DFT results

GGA-PBEsol gives BaSr3Cu2Si4O14 (Cm) a K0 of 92 GPa.
HSE predicts that CaTiIrGa (F-43m) has a K0 of 137 GPa.
MEAM (force field) predicts that NiAl5 (P-3m1) has a K0 of 91 GPa.
GGA-PBEsol predicts that Zn5SSe2Te2 (Cm) has a K0 of 60 GPa.
PET-MAD-S 1.6+D3(BJ) (machine-learned potential) predicts that Ga3AlN3P (R3m) has a K0 of 156 GPa.
MACE-MPA-0 (machine-learned potential) gives Ir2Cu3 (R-3m) a K0 of 205 GPa.
PET-OMAD-S (machine-learned potential) predicts that Ta4Pt (I4/m) has a K0 of 208 GPa.
PET-MAD-S 1.6 (machine-learned potential) gives Sr2BiF2 (I4/mmm) a K0 of 46 GPa.
GGA-PBEsol predicts that V5Al (Cmmm) has a K0 of 179 GPa.
rigid-ion Morse (force field) gives Mg2SiGeO6 (C2/m) a K0 of 203 GPa.
HSE predicts that BaSb2O6 (P-31m) has a K0 of 97 GPa.
SevenNet-0+D3(BJ) (machine-learned potential) gives Mg2SiO4 (P-3m1) a K0 of 113 GPa. Measurements on Mg2SiO4 (Pnma) find a bulk modulus of 129 GPa.
r²SCAN gives HfSc2Pt2Ag3 (Amm2) a K0 of 116 GPa.
GGA-PBEsol predicts that chalcopyrite BeGeN2 has a K0 of 202 GPa.
MACE-MPA-0 (machine-learned potential) predicts that Na3Ba3SbBi2 (P-62m) has a K0 of 23 GPa.
GGA-PBEsol gives BeHg3Te4 (P-43m) a K0 of 46 GPa.
SevenNet-l3i5 (machine-learned potential) predicts that MgZnGe3O8 (Cm) has a K0 of 139 GPa.
SevenNet-l3i5 (machine-learned potential) gives TlHgInBrCl5 (P1) a K0 of 11 GPa.
PBEsol+D3 predicts that Ba2MgS2I2 (I4/mmm) has a K0 of 43 GPa.
PET-OMat-S (machine-learned potential) gives K2Rh2Se3S (Cm) a K0 of 53 GPa.
PET-OMat-S (machine-learned potential) gives Ti3Rh6Fe2Co (C2/m) a K0 of 152 GPa.
PET-OMat-S (machine-learned potential) gives Ir4Rh6Ni3Pt (P1) a K0 of 260 GPa.
PET-OMat-S (machine-learned potential) gives Co3TlInO8 (Cm) a K0 of 149 GPa.
MACE-MPA-0 (machine-learned potential) predicts that Sr3CaY2O6 (Cm) has a K0 of 74 GPa.